Computed values

YNi₂Zn₄ (No. 139) / hybrid DFT (HSE06) (remark: without LO-TO splitting) / highest phonon wavenumber at q = 0 (without LO–TO splitting): 244 cm^-1
Na₂TiF₆ (No. 162) / DFT (r2SCAN) (remark: without LO-TO splitting) / highest phonon wavenumber at q = 0 (without LO–TO splitting): 604 cm^-1
MgCdHg4Te6 (P3m1) / DFT (r2SCAN) (remark: without LO-TO splitting) / highest phonon wavenumber at q = 0 (without LO–TO splitting): 254 cm^-1
Y₃PdGa₂ (No. 123) / DFT (r2SCAN) (remark: without LO-TO splitting) / highest phonon wavenumber at q = 0 (without LO–TO splitting): 181 cm^-1